Simulation summary

- scandium lutetium aluminum oxide (Sc2LuAlO6) [P-6m2]: PBEsol lowest optical-branch frequency at the BZ center (negative for an imaginary mode) -152.6 cm-1
- Mg2Sn2S3Se [Pm]: LDA (remark: doubtful: it includes the strain energy of another functional's geometry) formation energy from the elements -0.94 eV per atom